Simulation summary

Ba₂ThPuS₆ (P2₁/c, no. 14) was studied in HSE06 hybrid DFT, where its calculated direct gap Eg^dir equals 2.01 eV.
CsPb₂NiCl₈ (P1̄, no. 2) was studied in HSE06 hybrid DFT, where its calculated direct gap Eg^dir equals 0.29 eV.
Within HSE06 hybrid DFT, Na₃Sc₂NpSe₆ (C2/m, no. 12) is found to have a calculated direct gap Eg^dir of 1.81 eV.
Within r2SCAN+rVV10, Cu₃(SeO₃)₂I₂ (C2/m, no. 12) is found to have a calculated direct gap Eg^dir of 0.78 eV and a calculated E_gap with SO coupling of 0.50 eV.
(H3O)SbF6 (I213) was studied in HSE06 hybrid DFT, where its calculated direct gap Eg^dir equals 7.64 eV, its calculated E_gap with SO coupling equals 7.45 eV and its calculated spin-orbit-corrected direct band-gap energy equals 7.64 eV.
Within HSE06 hybrid DFT, Ca₂YIrO₆ (P2₁/c, no. 14) is found to have a calculated direct gap Eg^dir of 1.37 eV.
TlPdPuS₃ (Cmcm, no. 63) was studied in HSE06 hybrid DFT, where its calculated direct gap Eg^dir equals 0.87 eV.
Rb₂SiTeSeS (C2/m, no. 12) was studied in HSE06 hybrid DFT, where its calculated direct gap Eg^dir equals 3.02 eV, its calculated E_gap with SO coupling equals 2.89 eV and its calculated spin-orbit-corrected direct band-gap energy equals 2.89 eV.
Li3Y2BiSe6 (C2/m) was studied in r2SCAN meta-GGA, where its calculated direct gap Eg^dir equals 2.82 eV and its calculated E_gap with SO coupling equals 2.09 eV.
C13H12N2O2 (Cc) was studied in HSE06 hybrid DFT, where its calculated direct gap Eg^dir equals 3.73 eV and its calculated E_gap with SO coupling equals 3.73 eV.
Within HSE06 hybrid DFT, Pr₂TmCuS₅ (Cmc2₁, no. 36) (remark: 4f levels left out) is found to have a calculated direct gap Eg^dir of 1.05 eV.
Within r2SCAN+rVV10, Rb2ZrSeS2 (Cmcm) is found to have a calculated direct gap Eg^dir of 1.86 eV.
Within HSE06 hybrid DFT, KHo(CO₃)₂ (C2/c, no. 15) (remark: 4f levels left out) is found to have a calculated direct gap Eg^dir of 6.28 eV.
Sr₄FeRh₂O₉ (P321, no. 150) was studied in HSE06 hybrid DFT, where its calculated direct gap Eg^dir equals 1.41 eV.
Tl₂Ge₂S₅ (C2/c, no. 15) was studied in HSE06 hybrid DFT, where its calculated direct gap Eg^dir equals 2.94 eV, its calculated E_gap with SO coupling equals 2.69 eV and its calculated spin-orbit-corrected direct band-gap energy equals 2.87 eV. In the lab, Tl2Ge2S5 (phase not stated) shows a band gap of 2.6 eV.
Within r2SCAN meta-GGA, KZn(HSO4)(SO4)·2H2O (P1) is found to have a calculated direct gap Eg^dir of 5.80 eV.